Simulation summary

compound  method  result
Mg in place of one Si atom 3.8 Å below the Co/Si-terminated CoSi2(110) surface  rev-vdW-DF2  Δz of Mg from the topmost clean-surface atoms (positive outward) -3.72 Å; off-center displacement of Mg 0.07 Å; r(Mg–nearest Co) 2.44 Å; r(Mg–nearest Si) 2.69 Å; net Bader charge of Mg 1.49 e; maximum atomic displacement d_max in the host 0.22 Å
single Mg_Si substitution in the top atomic plane of the Si-terminated (101̄1) surface of hexagonal MoSi₂  rev-vdW-DF2  Δz of Mg from the topmost clean-surface atoms (positive outward) 0.40 Å; off-center displacement of Mg 0.41 Å; r(Mg–nearest Si) 2.71 Å; r(Mg–nearest Mo) 2.87 Å; net Bader charge of Mg 1.28 e; maximum atomic displacement d_max in the host 0.23 Å